Simulation summary

Compound  Space group  Functional  Remark  Energy per atom referenced to the P4/mnc structure [meV/atom]
K2SnBr6  P21/c  r2SCAN  doubtful: it includes the strain energy of another functional's geometry  -5.91
K2GeBr6  P21/c  PBE+D3(BJ)  -  -0.420